First-principles data

- hcp scandium (space group P6₃/mmc): GGA-PBEsol (remark: doubtful) average DOS within approximately ±0.2 eV of the Fermi level 1.944 states/eV per atom